1. uzonite (As$_4$S$_5$), calcium interstitial defect (Ca$_\text{i}$): the study of a defect (r2SCAN+rVV10, against HSE06's band edges) defect's formation energy in mid-gap, under the growth that favours it 1.59 eV, interstitial's formation energy in mid-gap, from its element -3.17 eV